Simulation summary

InGaSb2 (space group Cm), (010) surface, 11.4 Å film / r²SCAN+D3(BJ)-ATM / DOS within ~0.2 eV of E$_{F}$: 0.381 states/eV per atom
MgPb(100) (space group C2/m), film thickness 5.5 Å / LDA (remark: doubtful) / DOS within ~0.2 eV of E$_{F}$: 0.474 states/eV per atom